DFT-r2SCAN predicts that the (010) surface plane of Pd<sub>5</sub>Au (C2/m, No. 12) (12.4 Å film) has a γ<sub>surf</sub> of 1.77 J/m².
DFT-r2SCAN predicts that MnRu<sub>4</sub>Ir (Pm, No. 6) has a calculated electronic band gap of 0.00 eV.
vdW-DF-cx gives Fe substituting for Pt in 1T-PtS2 (P-3m1) (1 in 9) (remark: doubtful: the moment doesn't fit the electron count, so bands are partly filled on this k-mesh) a net spin magnetization integrated over the cell of 1.482 Bohr magnetons and a largest atomic spin magnetic moment of 1.148 Bohr magnetons.
mBEEF gives an Y-for-Ti substitution (YTi) in MgAgAs-type TiPtGe (1 in 8) (remark: doubtful: the moment doesn't fit the electron count, so bands are partly filled on this k-mesh) a net spin magnetization integrated over the cell of 0.737 Bohr magnetons and a largest atomic spin magnetic moment of 0.094 Bohr magnetons.
DFT-HSE06 gives Nb<sub>6</sub>WIr (Amm2, No. 38) an average DOS within approximately ±0.4 eV of the Fermi level of 0.538 states/eV per atom, a Hill-averaged shear modulus G<sub>H</sub> of 72.29 GPa, a VRH-averaged elastic modulus E of 196.1 GPa and a Poisson's ratio (Voigt–Reuss–Hill average) of 0.356.
BEEF-vdW gives a neutral Co vacancy (VCo) (site 3 of 4) in Mn<sub>4</sub>Co<sub>8</sub>GaSi<sub>3</sub> (R-3m, No. 166) (48-atom cell) an average DOS within approximately ±0.4 eV of the Fermi level of 0.431 states/eV per atom, a near-E<sub>F</sub> spin polarization of 71.20 %, a net spin magnetization integrated over the cell of 54.01 Bohr magnetons and a largest atomic spin magnetic moment of 2.966 Bohr magnetons.
TM predicts that HfZr<sub>6</sub>In (P4/mmm, No. 123) has an average DOS within approximately ±0.4 eV of the Fermi level of 1.219 states/eV per atom.
DFT-PBEsol gives the (111) surface of Mg2RuH6 (Fm-3m) (11.4 Å film) a γ<sub>surf</sub> of 0.56 J/m².